DFT results

crystal  space group  method  remark  result  expt.
cobalt boride (Co3B)  I-42m  MACE-MPA-0 (machine-learned potential)  -  elastic constant C44 104.3 GPa; Poisson's ratio (Hill average) 0.320; longitudinal speed of sound in a polycrystal 6.729 km/s; transverse speed of sound in a polycrystal 3.463 km/s; elastic Debye temperature 548.6 K  Co3B (Pnma): Debye temperature = 345 K (calorimetric, low-temperature specific heat); Co3B (amorphous): Poisson's ratio = 0.34 (293 K)
cesium magnesium iridium chloride (CsMgIrCl6)  P312  SCAN+rVV10  doubtful  mean electron mass 5.06 m_e  -